According to r2SCAN+rVV10, alpha-zinc pyrovanadate has an electron self-trapping energy of 0.28 eV and a depth of the self-trapped electron's level of 0.76 eV.